Mg4ZnO5 [C2/m] was studied in r2SCAN with spin–orbit coupling, where its valence-band spin splitting Δ_v equals 0.00 meV, its k-linear spin-splitting coefficient of the valence band equals 0.00 eV Å, its conduction-band spin splitting Δ_c equals 0.00 meV and its CB spin-splitting coefficient α equals 0.00 eV Å.
Within r2SCAN with spin–orbit coupling, Rb3NaCr2O8 [P-3m1] is found to have a valence-band spin splitting Δ_v of 0.00 meV, a k-linear spin-splitting coefficient of the valence band of 0.00 eV Å, a conduction-band spin splitting Δ_c of 0.00 meV and a CB spin-splitting coefficient α of 0.00 eV Å.
RbK3Ag2Bi2 [Pm] was studied in r2SCAN with spin–orbit coupling, where its valence-band spin splitting Δ_v equals 28 meV, its conduction-band spin splitting Δ_c equals 0.00 meV and its CB spin-splitting coefficient α equals 0.18 eV Å.
C10H7ClN4O7 [P-1] was studied in r2SCAN with spin–orbit coupling, where its valence-band spin splitting Δ_v equals 0.00 meV, its k-linear spin-splitting coefficient of the valence band equals 0.00 eV Å, its conduction-band spin splitting Δ_c equals 0.00 meV and its CB spin-splitting coefficient α equals 0.00 eV Å.
Within r2SCAN with spin–orbit coupling, BaAu2S2 [I4_1/amd] is found to have a valence-band spin splitting Δ_v of 0.00 meV, a k-linear spin-splitting coefficient of the valence band of 0.00 eV Å, a conduction-band spin splitting Δ_c of 0.00 meV and a CB spin-splitting coefficient α of 0.00 eV Å.
Within r2SCAN with spin–orbit coupling, TlAu3O6 [C2/m] is found to have a valence-band spin splitting Δ_v of 0.00 meV, a k-linear spin-splitting coefficient of the valence band of 0.00 eV Å, a conduction-band spin splitting Δ_c of 0.00 meV and a CB spin-splitting coefficient α of 0.00 eV Å.
AcMgSnBr [R-3m] was studied in r2SCAN with spin–orbit coupling, where its valence-band spin splitting Δ_v equals 0.00 meV, its k-linear spin-splitting coefficient of the valence band equals 0.00 eV Å, its conduction-band spin splitting Δ_c equals 0.00 meV and its CB spin-splitting coefficient α equals 0.00 eV Å.
Within r2SCAN with spin–orbit coupling, Na2ZnPtO4 [P2/m] is found to have a valence-band spin splitting Δ_v of 0.00 meV, a k-linear spin-splitting coefficient of the valence band of 0.00 eV Å, a conduction-band spin splitting Δ_c of 0.00 meV and a CB spin-splitting coefficient α of 0.00 eV Å.
Within r2SCAN with spin–orbit coupling, Rb3Ag3MgCl8 [R-3m] is found to have a valence-band spin splitting Δ_v of 0.00 meV, a k-linear spin-splitting coefficient of the valence band of 0.00 eV Å, a conduction-band spin splitting Δ_c of 0.00 meV and a CB spin-splitting coefficient α of 0.00 eV Å.
Within r2SCAN with spin–orbit coupling, Rb2PdPt2S4 [Fmmm] is found to have a valence-band spin splitting Δ_v of 0.00 meV, a k-linear spin-splitting coefficient of the valence band of 0.00 eV Å, a conduction-band spin splitting Δ_c of 0.00 meV and a CB spin-splitting coefficient α of 0.00 eV Å.
YHTe [P-6m2] was studied in r2SCAN with spin–orbit coupling, where its valence-band spin splitting Δ_v equals 0.00 meV, its conduction-band spin splitting Δ_c equals 3 meV and its CB spin-splitting coefficient α equals 0.11 eV Å.
TlCuPSe3 [P21/c] was studied in r2SCAN with spin–orbit coupling, where its valence-band spin splitting Δ_v equals 0.00 meV, its k-linear spin-splitting coefficient of the valence band equals 0.00 eV Å, its conduction-band spin splitting Δ_c equals 0.00 meV and its CB spin-splitting coefficient α equals 0.00 eV Å.
TlYCl4 [C2/c] was studied in r2SCAN with spin–orbit coupling, where its valence-band spin splitting Δ_v equals 0.00 meV, its k-linear spin-splitting coefficient of the valence band equals 0.00 eV Å, its conduction-band spin splitting Δ_c equals 0.00 meV and its CB spin-splitting coefficient α equals 0.00 eV Å.
NH4Sn(SO4)F [P21/c] was studied in r2SCAN with spin–orbit coupling, where its valence-band spin splitting Δ_v equals 0.00 meV, its k-linear spin-splitting coefficient of the valence band equals 0.00 eV Å, its conduction-band spin splitting Δ_c equals 0.00 meV and its CB spin-splitting coefficient α equals 0.00 eV Å.
MgTe6O13 [R-3] was studied in r2SCAN with spin–orbit coupling, where its valence-band spin splitting Δ_v equals 0.00 meV, its k-linear spin-splitting coefficient of the valence band equals 0.00 eV Å, its conduction-band spin splitting Δ_c equals 0.00 meV and its CB spin-splitting coefficient α equals 0.00 eV Å.
Within r2SCAN with spin–orbit coupling, Bi2ZnPdO6 [R3] is found to have a valence-band spin splitting Δ_v of 0.00 meV, a conduction-band spin splitting Δ_c of 3 meV and a CB spin-splitting coefficient α of 0.18 eV Å.
Within r2SCAN with spin–orbit coupling, ZnSnF4 [C2/c] is found to have a valence-band spin splitting Δ_v of 0.00 meV, a k-linear spin-splitting coefficient of the valence band of 0.00 eV Å, a conduction-band spin splitting Δ_c of 0.00 meV and a CB spin-splitting coefficient α of 0.00 eV Å.
AcCoSeO6 [P312] was studied in r2SCAN with spin–orbit coupling, where its valence-band spin splitting Δ_v equals 62 meV and its conduction-band spin splitting Δ_c equals 26 meV.
Within r2SCAN with spin–orbit coupling, RhGeTe3 [R-3] is found to have a valence-band spin splitting Δ_v of 0.00 meV, a k-linear spin-splitting coefficient of the valence band of 0.00 eV Å, a conduction-band spin splitting Δ_c of 0.00 meV and a CB spin-splitting coefficient α of 0.00 eV Å.
Ba3Bi2WO9 [P-3c1] was studied in r2SCAN with spin–orbit coupling, where its valence-band spin splitting Δ_v equals 0.00 meV, its k-linear spin-splitting coefficient of the valence band equals 0.00 eV Å, its conduction-band spin splitting Δ_c equals 0.00 meV and its CB spin-splitting coefficient α equals 0.00 eV Å.
C30H20Cl2 [P-1] was studied in r2SCAN with spin–orbit coupling, where its valence-band spin splitting Δ_v equals 0.00 meV, its k-linear spin-splitting coefficient of the valence band equals 0.00 eV Å, its conduction-band spin splitting Δ_c equals 0.00 meV and its CB spin-splitting coefficient α equals 0.00 eV Å.
Within r2SCAN with spin–orbit coupling, C2H4AgN3S2 [P21/c] is found to have a valence-band spin splitting Δ_v of 0.00 meV, a k-linear spin-splitting coefficient of the valence band of 0.00 eV Å, a conduction-band spin splitting Δ_c of 0.00 meV and a CB spin-splitting coefficient α of 0.00 eV Å.
C20H39N5O7 [P1] was studied in r2SCAN with spin–orbit coupling, where its valence-band spin splitting Δ_v equals 0.00 meV and its conduction-band spin splitting Δ_c equals 0.00 meV.
Within r2SCAN with spin–orbit coupling, Mg2ScNbO6 [R3] is found to have a valence-band spin splitting Δ_v of 25 meV and a conduction-band spin splitting Δ_c of 58 meV.
disodium tin trioxide [C2/m] was studied in r2SCAN with spin–orbit coupling, where its valence-band spin splitting Δ_v equals 0.00 meV, its k-linear spin-splitting coefficient of the valence band equals 0.00 eV Å, its conduction-band spin splitting Δ_c equals 0.00 meV and its CB spin-splitting coefficient α equals 0.00 eV Å.
copper indium selenide [I-42m] was studied in r2SCAN with spin–orbit coupling, where its valence-band spin splitting Δ_v equals 18 meV, its conduction-band spin splitting Δ_c equals 0.00 meV and its CB spin-splitting coefficient α equals 0.10 eV Å.
Na3TlCl4 [Pmmm] was studied in r2SCAN with spin–orbit coupling, where its valence-band spin splitting Δ_v equals 0.00 meV, its k-linear spin-splitting coefficient of the valence band equals 0.00 eV Å, its conduction-band spin splitting Δ_c equals 0.00 meV and its CB spin-splitting coefficient α equals 0.00 eV Å.
GeB3 [Imma] was studied in r2SCAN with spin–orbit coupling, where its valence-band spin splitting Δ_v equals 0.00 meV, its k-linear spin-splitting coefficient of the valence band equals 0.00 eV Å, its conduction-band spin splitting Δ_c equals 0.00 meV and its CB spin-splitting coefficient α equals 0.00 eV Å.
C5H4O2N2 [P2_1/m] was studied in r2SCAN with spin–orbit coupling, where its valence-band spin splitting Δ_v equals 0.00 meV, its k-linear spin-splitting coefficient of the valence band equals 0.00 eV Å, its conduction-band spin splitting Δ_c equals 0.00 meV and its CB spin-splitting coefficient α equals 0.00 eV Å.
Within r2SCAN with spin–orbit coupling, wurtzite lithium bromide is found to have a valence-band spin splitting Δ_v of 0.00 meV and a conduction-band spin splitting Δ_c of 0.00 meV.
RbNaGa2H8 [R-3] was studied in r2SCAN with spin–orbit coupling, where its valence-band spin splitting Δ_v equals 0.00 meV, its k-linear spin-splitting coefficient of the valence band equals 0.00 eV Å, its conduction-band spin splitting Δ_c equals 0.00 meV and its CB spin-splitting coefficient α equals 0.00 eV Å.
CdZn2Cl6 [C2/c] was studied in r2SCAN with spin–orbit coupling, where its valence-band spin splitting Δ_v equals 0.00 meV, its k-linear spin-splitting coefficient of the valence band equals 0.00 eV Å, its conduction-band spin splitting Δ_c equals 0.00 meV and its CB spin-splitting coefficient α equals 0.00 eV Å.